First-principles data

Task: estimate the r2SCAN+U+rVV10 result for CrTlBrCl2 (space group P4/mmm, tetragonal).
Answer: mean Bader charge (Tl) 0.77 e, mean Bader charge (Cr) 1.35 e, mean Bader charge (Br) -0.66 e and mean Bader charge (Cl) -0.73 e

Q: What does r²SCAN give for PtIrNi2 (space group R-3m, rhombohedral)?
A: The interband ε2 (3 eV) is 13 and the interband ε2 (5 eV) is 5.6.

Task: estimate the r2SCAN+U result for NaMoO8P2 (space group P2_12_12_1, orthorhombic).
Answer: magnetic moment 0.00 μB per atom

Task: estimate the r²SCAN result for Sn3Pd2RhY3 (space group P-62m, hexagonal).
Answer: bulk modulus 107 GPa

Q: What does r²SCAN give for CrTiAs (space group Pnma, orthorhombic)?
A: The nearest neighbours (Cr–As) is 2.47 Å and the nearest neighbours (Ti–As) is 2.62 Å.

Q: What does r²SCAN give for Sc6IrAs2 (space group P-62m)?
A: The calculated band gap with spin-orbit coupling is 0.00 eV.

Q: What does r2SCAN+rVV10 give for Ba2GeTe5 (space group Pnma, orthorhombic)?
A: The nearest neighbours (Ge–Te) is 2.59 Å, the nearest neighbours (Te–Te) is 2.81 Å and the nearest neighbours (Ba–Te) is 3.56 Å.

Q: What does r²SCAN give for FeTa3B7 (space group Cmcm, orthorhombic)?
A: The elastic constant (C44) is 211 GPa, the elastic constant (C55) is 226 GPa and the elastic constant (C66) is 209 GPa.

Q: What does r2SCAN+U give for WLaBa2O6 (space group C2/m, monoclinic)?
A: The elastic constant (C44) is 33.2 GPa, the elastic constant (C55) is 68.6 GPa, the elastic constant (C66) is 24.3 GPa, the elastic constant (C15) is 17.8 GPa, the elastic constant (C25) is -21.5 GPa and the elastic constant (C35) is -17.2 GPa.

Q: What does r²SCAN give for Al5CuPdLa (space group Imm2, orthorhombic)?
A: The interband ε2 (0.5 eV) is 45, the interband ε2 (0.75 eV) is 27, the interband ε2 (1 eV) is 26, the interband ε2 (1.25 eV) is 24, the interband ε2 (1.5 eV) is 28 and the interband ε2 (2 eV) is 30.

Q: What does r2SCAN with spin–orbit coupling give for ZrCs2Te3O12 (space group R-3m, rhombohedral)?
A: The valence spin splitting is 0.00 meV, the valence spin splitting coefficient α is 0.00 eV Å, the conduction spin splitting is 0.00 meV and the conduction spin splitting coefficient α is 0.00 eV Å.

Task: estimate the r²SCAN result for Ir6CoV (space group P4/mmm, tetragonal).
Answer: nearest neighbours (Co–Ir) 2.69 Å, nearest neighbours (Ir–Ir) 2.69 Å and nearest neighbours (V–Ir) 2.69 Å